With MS1, we obtain for Ba2Ag2Zn4GaPb (#5) a density of states within about 0.4 eV of the Fermi level of 0.487 states/eV per atom.

With PBEsol, we obtain for BaN3Br (P21/m) a formation energy of -0.96 eV per atom.